Calculated properties

NiCdGe8 (space group C222) by r²SCAN (remark: doubtful: it includes the strain energy of another functional's geometry) -> E_f 0.3 eV/atom
Mn2SeTe (space group C222) by r²SCAN (remark: doubtful: it includes the strain energy of another functional's geometry) -> E_f -0.7 eV/atom
Zr3Co3GeSi2 (space group P-62m) by SevenNet-0 (machine-learned potential) -> E_f -0.8 eV/atom
Ge3NiP3 (space group P21) by GGA-PBE -> E_f -0.1 eV/atom